Computed values

Compound; System; Theory; Remark; Log10 of an upper bound on the rate constant in s⁻¹ (300 °C, in 100 Pa of N2)
gas-phase reaction Ni(acac)2 → Ni(CH3C(O)CHCO)(acac) + CH3; acac: acetylacetonate; a collision-limit estimate on ωB97M-V//PBE0-D3(BJ) with Lindemann falloff; "not checked against measurements; spin-contaminated; a ground state's spin is unsure"; -9.8
gas-phase reaction AlFI2 → AlI2 + F; -; a collision-limit estimate on r2SCAN-D4//PBE0-D3(BJ) with Lindemann falloff; not checked against measurements; -41.0
gas-phase reaction AlH2(Me-amd) → AlH2(CH3NC(CH3)NCH2) + H; Me-amd: N,N'-dimethylacetamidinate; a collision-limit estimate on ωB97M(2)//PBE0-D3(BJ) with Lindemann falloff; not checked against measurements; -17.3
gas-phase reaction Ni(CH2CHCH2)Cp → NiHCp + CH2CCH2; -; transition-state theory on r2SCAN-D4//PBE0-D3(BJ) with Lindemann falloff; "the same calculation in ωB97M-V missed its lab check on main-group rates; the saddle lies below the separated products; a bond opens before this saddle, over an unknown barrier; the products need a change of spin"; -6.8
the gas-phase reaction Al(N(CH3)2)2F → Al(N(CH3)2)F + N(CH3)2; -; a collision-limit estimate on CCSD(T)//PBE0-D3(BJ) with Lindemann falloff; not checked against measurements; -15.2
gas-phase reaction Ti(N(CH3)2)2Cl2 → Ti(CH3NCH2)(N(CH3)2)Cl2 + H; -; a collision-limit estimate on r2SCAN-D4//PBE0-D3(BJ) with Lindemann falloff; not checked against measurements; -14.1
gas-phase reaction Rh(hfac)(CO)2 → Rh(CO)2 + hfac; hfac: hexafluoroacetylacetonate; a collision-limit estimate on PBE0-D3(BJ) with Lindemann falloff; not checked against measurements; -16.5
gas-phase reaction CH3NCNCH3 → CH3NCN + CH3; -; a collision-limit estimate on PBE0-D3(BJ) with Lindemann falloff; not checked against measurements; -8.3